Calculated properties

PET-OMAD-S (machine-learned potential) gives hexagonal close-packed Ir an E − E_fcc of 76.10 meV/atom.
PBEsol predicts that WMo3N4 (space group P2/m) (+0.5% uniaxial strain along [010]) has a N(E) within ~0.2 eV of EF of 0.436 states/eV per atom, a strain energy of 0.312 meV/atom and a uniaxial stress (+ tensile, − compressive) of 2.483 GPa.